{"formula": "amorphous HfO2 with 6.7×10¹⁴ OH/cm²", "case": "reaction O-H* + Hf(NMe2)4 → O-Hf(NMe2)3* + HNMe2 (Hf(NMe2)4 = tetrakis(dimethylamido)hafnium) at a full inhibitor layer of benzenethiol (bound by PhSH + OH* → C6H5S* + H2O; 4.2 per nm²), 1.19 nm² supercell", "xc": "r2SCAN+rVV10", "remark": "not checked against measurements; a surface atom is drawn up, over an unknown barrier; one patch of a glass that a learned potential made; other bonds change too", "net reaction energy with reactants and products at infinite separation [eV]": 0.83}
{"formula": "reaction Sc(N(CH3)2)3* → Sc(N(CH3)2)2* + N(CH3)2* on Al/Sc-terminated Al3Sc(111)", "xc": "optB88-vdW//rev-vdW-DF2", "remark": "this method puts whole depositions too far uphill", "ΔEr (each adsorbed species calculated separately) [eV]": 0.27}